Calculated properties

r2SCAN predicts that P_C–C_i in 4H-SiC (4H polytype, charge -1, on the C site with 4 Si at 1.88 to 1.90 Å) (remark: such values missed their lab check) has an initial-state C 1s ΔBE referenced to the defect-free host (1 atom, distance to defect center 4.1 Å, algebraic minimum over 2 nonequivalent sites at that distance) of -0.63 eV and a C 1s BE(defective) − BE(pristine), initial state only, single atom, higher-valued of 2 kinds of site at 4.1 Å from the defect centre of -0.45 eV.
r2SCAN predicts that As_C–O_C in cubic diamond (C) (charge +1) (remark: such values missed their lab check) has a C 1s binding-energy shift from the defect-free crystal in the initial-state approximation (average of 2 atoms 2.6 Å from the defect center) of 0.91 eV, a C 1s binding-energy shift from the defect-free crystal in the initial-state approximation (average of 2 atoms 2.8 Å from the defect center) of 1.02 eV, a carbon 1s initial-state chemical shift in binding energy, referenced to the perfect lattice and averaged over the 2 atoms in the lower-valued of 2 distinct sets lying 3.0 Å from the centre of the defect of 0.72 eV, a mean C 1s BE shift vs. defect-free bulk in the initial-state approximation (3 atoms 3.0 Å from the defect centre, higher-valued of 2 groups at this distance) of 0.81 eV and a C 1s binding energy shift relative to defect-free bulk in the initial-state approximation (single atom 3.4 Å from the defect centre) of 0.81 eV.